Computed values

Al₅GaN₆ (space group P3m1, no. 156)
functional: DFT-r2SCAN
calculated E_gap: 4.04 eV

Hf₂WMo₃N₆ (space group P3m1, no. 156), at 3 gigapascals
functional: DFT-r2SCAN
lattice constant a: 2.915 Å
c lattice constant: 17.14 Å
D_calc: 12.02 g/cm³
average nearest-neighbor distance ⟨dNN⟩: 2.198 Å
shortest center-to-vertex distance in the W coordination polyhedron: 2.185 Å
first-shell W bond distance (max.): 2.198 Å